Simulation summary

Q: What does r²SCAN give for Rh on Zr's site in ZrO2 (space group Pca21)?
A: The Bader charge on Rh for defect charge state q = -5 is -0.11 e.